Calculated properties

At the r2SCAN + SOC level, SnP2H8Br6 in Fm-3m shows a spin-orbit-induced spin splitting in the valence band of 0.00 meV, a spin-splitting parameter α of the valence band of 0.00 eV Å, a spin-splitting energy ΔE (CB) of 0.00 meV and a k-linear conduction-band spin-splitting coefficient of 0.00 eV Å.